DFT results

(cyclopentadienyl)tris(dimethylamido)hafnium adsorbed on a full inhibitor layer of butanethiol (bound by BuSH → C4H9S* + ½ H2; 6.1 per nm²) on clean W(110) (lateral cell area: 1.48 nm²) was studied in r2SCAN+rVV10, where its shortest distance from the molecule's Hf to an inhibitor's H equals 3.34 Å, its height of the precursor's Hf above the undisturbed layer's top heavy atom equals 4.2 Å and its net Bader charge of the adsorbed molecule equals 0.01 e. The reaction Ru(acac)3 → Ru(acac)2* + acac* (Ru(acac)3 = tris(acetylacetonato)ruthenium) on amorphous Al2O3 with 7.2×10¹⁴ OH/cm² (lateral cell area: 2.22 nm²) was studied in HSE06-D3(BJ)//r2SCAN+rVV10 (remark: r2SCAN+rVV10 missed its lab check on barriers; one patch of a glass that a learned potential made; the slab has a lower form), where its transition-state energy (relative to the separated reactants) equals 0.37 eV and its largest barrier from a minimum on the path itself equals 2.05 eV. Within ωB97M-V//r2SCAN+rVV10, the reaction O-H* + HfCl4 → O-HfCl3* + HCl on aminated m-HfO2(001) slab carrying bridge-bonded NH2 (3.8 nm⁻²) and bridge-bonded OH (3.8 nm⁻²) (lateral cell area: 1.06 nm²) (remark: r2SCAN+rVV10 missed its lab check on barriers; the slab has a lower form) is found to have an activation barrier (from the adsorbed state) of 1.22 eV and a transition-state energy (relative to the separated reactants) of -1.38 eV. The reaction MoF6 → MoF4* + F* + F* at a full inhibitor layer of pyridine (bound by pyridine → C5H4N* + ½ H2; 4.6 per nm²), less one molecule per cell, on bare Mo(110) (1.54 nm² cell) was studied in optB88-vdW//r2SCAN+rVV10 (remark: not checked against measurements; the inhibitors move aside, over an unknown barrier), where its reaction energy (from the separated reactants to the adsorbed products) equals -3.33 eV. The reaction [C6H5N]H* + CoCp(CO)2 → [C6H5N]Co(CO)2* + CpH (CoCp(CO)2 = dicarbonyl(cyclopentadienyl)cobalt) at a full inhibitor layer of aniline (bound by aniline → C6H6N* + ½ H2; 2.0 per nm²), less one molecule per cell, on clean Co(0001) (lateral cell area: 1.47 nm²) was studied in r2SCAN+rVV10 (remark: other bonds change too), where its reacting H-C distance at the transition state equals 1.31 Å, its reacting Co-N distance at the transition state equals 1.98 Å, its reacting N-H distance at the transition state equals 1.39 Å, its reacting Co-C distance at the transition state (shortest of 5) equals 2.28 Å and its reacting Co-C distance at the transition state (longest of 5) equals 3.47 Å. H2O adsorbed on a full inhibitor layer of CF3COOH (bound by CF3COOH → C2O2F3* + ½ H2; 6.3 per nm²) on clean Ru(0001) (lateral cell area: 1.57 nm²) was studied in transition-state theory on r2SCAN+rVV10 (remark: this method missed its lab check on layers' densities and losses), where its Arrhenius activation energy of molecular desorption (250 °C) equals 1.22 eV, its log10 of the prefactor of molecular desorption in s⁻¹ (250 °C) equals 17.2, its log10 of the rate constant of molecular desorption in s⁻¹ (150 °C) equals 2.7, its log10 of the rate constant of molecular desorption in s⁻¹ (250 °C) equals 5.4, its log10 of the rate constant of molecular desorption in s⁻¹ (350 °C) equals 7.3 and its log10 of the rate constant of molecular desorption in s⁻¹ (450 °C) equals 8.7. The reaction Mo(CO)6 → Mo(CO)5* + CO on OCH3-covered SiO2(101) in the α-cristobalite phase with an areal density of 4.9 OCH3/nm² (lateral cell area: 1.63 nm²) was studied in HSE06-D3(BJ)//r2SCAN+rVV10 (remark: r2SCAN+rVV10 missed its lab check on barriers), where its transition-state energy (relative to the separated reactants) equals 0.89 eV. Within rev-vdW-DF2//r2SCAN+rVV10, MoCl5 adsorbed on a full inhibitor layer of trimethoxy(propyl)silane (bound by Si(nPr)(OMe)3 + H* → SiC5H13O2* + CH4O; 1.6 per nm²), less one molecule per cell, on amorphous Ta2O5 with 4.7×10¹⁴ OH/cm² (lateral cell area: 1.27 nm²) (remark: not checked against measurements; one patch of a glass that a learned potential made; the slab has a lower form) is found to have a molecular adsorption energy (negative if bound) of -1.22 eV. The reaction O-H* + Ru(EtCp)(dmpd) → O-Ru(dmpd)* + EtCpH (Ru(EtCp)(dmpd) = (2,4-dimethylpentadienyl)(ethylcyclopentadienyl)ruthenium) on OH-terminated a-WO3 (4.1 OH/nm²) as a model for tungsten native oxide (at a gas pressure of 10 Pa, in a 1.46 nm² simulation cell) was studied in transition-state theory on r2SCAN+rVV10 (remark: this method missed its lab check on sticking probabilities; one patch of a glass that a learned potential made), where its log10 of the net rate per site in s⁻¹, ignoring competing reactions (150 °C) equals 0.8, its log10 of the net rate per site in s⁻¹, ignoring competing reactions (250 °C) equals 0.5, its log10 of the net rate per site in s⁻¹, ignoring competing reactions (350 °C) equals 0.2 and its log10 of the net rate per site in s⁻¹, ignoring competing reactions (450 °C) equals 0.0. Within transition-state theory on rev-vdW-DF2//r2SCAN+rVV10, the reaction [C5H4N]* + Mo(cht)(CO)3 → [C5H4N]Mo(cht)(CO)2* + CO (Mo(cht)(CO)3 = tricarbonyl(cycloheptatriene)molybdenum) at a full inhibitor layer of pyridine (bound by pyridine → C5H4N* + ½ H2; 4.5 per nm²), less one molecule per cell, on bare TiN(100) slab (at a gas pressure of 10 Pa, in a 1.78 nm² simulation cell) (remark: not checked against measurements; a spectator ligand has slipped on or left its metal; its electronic state is in doubt; with estimated vibrations) is found to have a log10 of the rate constant of the reaction from the adsorbed state in s⁻¹ (250 °C) of -17.2. Within transition-state theory on HSE06-D3(BJ)//r2SCAN+rVV10, the reaction N-H* + Hf(NMe2)4 → N-Hf(NMe2)3* + HNMe2 (Hf(NMe2)4 = tetrakis(dimethylamido)hafnium) at a full inhibitor layer of benzoic acid (bound by PhCOOH + NH2* → C7H5O2* + NH3; 4.3 per nm²) on amorphous Si3N4 with 4.3 NH2 and 4.3 NH per nm² (1.16 nm² cell, gas at 10 Pa) (remark: not checked against measurements; from a constrained structure, not a true saddle; its edge-sharing tetrahedra may be unusually reactive; one patch of a glass that a learned potential made; the slab has a lower form; with estimated vibrations) is found to have a Arrhenius activation energy of the reaction from the adsorbed state (250 °C) of 8.49 eV, a log10 of the rate constant of the reaction from the adsorbed state in s⁻¹ (250 °C) of -73.2 and a log10 of the reaction probability per collision (250 °C) of -85.7. The reaction C12H28NSi* + H2O → SiMe2(nOct)(NMe2) + OH* at a full inhibitor layer of (dimethylamino)dimethyl(octyl)silane (bound by SiMe2(nOct)(NMe2) → SiC12H28N* + ½ H2; 1.3 per nm²) on bare Cu(111) (1.48 nm² cell, gas at 10 Pa) was studied in transition-state theory on rev-vdW-DF2//r2SCAN+rVV10 (remark: r2SCAN+rVV10 missed its lab check on layers' densities and losses), where its Arrhenius activation energy of desorption of the gaseous product (250 °C) equals 1.37 eV and its log10 of the rate constant of desorption of the gaseous product in s⁻¹ (250 °C) equals 6.3. Within transition-state theory on rev-vdW-DF2//r2SCAN+rVV10, the reaction Ru(tmm)(CO)3 → C7H5O3Ru* + H* (by C-H scission, and then H2O leaves to the gas; Ru(tmm)(CO)3 = tricarbonyl(trimethylenemethane)ruthenium) at a full inhibitor layer of butylphosphonic acid (bound by BuPO3H2 → PC4H10O3* + H*; 2.8 per nm²), less one molecule per cell, on wz-CoO(0001) with 5.7 bridging OH nm⁻², as a model of the native oxide on cobalt (at a gas pressure of 10 Pa, in a 1.40 nm² simulation cell) (remark: not checked against measurements; from a constrained structure, not a true saddle; the highest top is that of the by-product's leaving; the true top may be higher; this method nearly closes the oxide's gap; with estimated vibrations) is found to have a log10 of the rate constant of the reaction from the adsorbed state in s⁻¹ (250 °C) of -5.6. Within r2SCAN+rVV10, the reaction Ru(dmpd)* + H2 → RuH* + Hdmpd on AlN(0001), with NH2 on three in four of the top Al atoms and NH3 on the rest, carrying the product of N-H* + Ru(dmpd)2 → N-Ru(dmpd)* + Hdmpd (lateral cell area: 1.00 nm²) (remark: not checked against measurements; the polar slab has an unscreened field; the precursor's own reaction is doubtful; the reference surface relaxed to a lower form) is found to have a reaction energy (from the separated reactants to the adsorbed products) of 0.42 eV.